First-principles data

[LDA on r2SCAN+rVV10 geometries] ferroelectric o-phase (Pca21) Hf₀.₅Zr₀.₅O₂ (001) layer between two grounded W (110) contacts, 8 cation planes thick, ordered alloy, bcc W strained to fit the film, abrupt single-domain model, polarization counted from cubic fluorite, with W in place of all the outermost cations and 1 O added for each outermost cation at its top interface, polarized away from the top interface (remark: not checked against measurements; the film became distorted at an interface): electric field in the film perpendicular to the interfaces (positive in the polarisation direction) = -1.6 MV/cm
[PBEsol on r2SCAN+rVV10 geometries] ferroelectric o-phase (Pca21) Hf₀.₅Zr₀.₅O₂ (111) layer between two grounded Ru (0001) contacts, 6 cation planes thick, ordered alloy, hcp Ru strained to fit the film, abrupt single-domain model, polarization counted from cubic fluorite, with 1 O added for each outermost cation at its top interface, polarized toward the top interface (remark: not checked against measurements): electric field in the film perpendicular to the interfaces (positive in the polarisation direction) = 4.5 MV/cm